Computed values

compound & space group & system & functional & shortest F-Si interatomic distance [angstrom] & d(F–V_Zr) with the vacancy at the nearest ideal Zr site [angstrom] & distance from F to the nearest Si vacancy [angstrom] \\
\hline
ZrSi2 & Cmcm & F trapped at a vacancy of Zr, F next to 1 Si, host Si displaced off the lattice sites & r²SCAN & 1.68 & 0.10 & 2.7 \\